| Crystal | Symmetry | Theory | Remark | Energy of mixing from Ga5N3As2 and Al5N3As2 in the C2 structure [meV/atom] |
|---|---|---|---|---|
| Al4GaN3As2 | P1 | r2SCAN | - | 17.21 |
| Al₃Ga₂N₃As₂ | C2, monoclinic | LDA | doubtful: it includes the strain energy of another functional's geometry | 36.19 |